First-principles data

- high-temperature clinoenstatite (MgSiO3) [C2/c, no. 15], (001) facet, 9.8-Å-thick slab: HSE06@PBE ionisation energy 7.53 eV